Simulation summary

compound  space group  system  method  product ρλ of resistivity and mean free path (constant mean free path) [×10⁻¹⁶ Ω m²]
La2C3  I-43d  r2SCAN structure  DFT-HSE06  61.2